Calculated properties

We ran DFT-PBEsol on Sn4CuInNi2 [P-3m1] (in the unit cell of Ni2PdCuSn4) and found that its bulk modulus is 136 GPa. When Cu2PtSc2 [I4/mmm] (-2.4% uniaxial deformation along [110]) is calculated with DFT-r2SCAN, the mean transverse strain is 0.682 %. When In4CdSe7 [C2/c] is calculated with DFT-r2SCAN (remark: doubtful), the hole mass (harmonic mean over directions) is 0.542 m_e. We ran DFT-r2SCAN on CdLa3O [Pm-3m] and found that its density is 6.902 g/cm³, its mean distance to the nearest neighbour is 2.751 Å, its lattice constant a is 5.081 Å and its mean distance from the Cd site to its 12 nearest neighbours is 3.593 Å.